Calculated properties

1. W4InScCu2O16 (C2): PBEsol (remark: doubtful) average electronic part of the relative permittivity 8.761, directionally averaged long-wavelength refractive index 2.960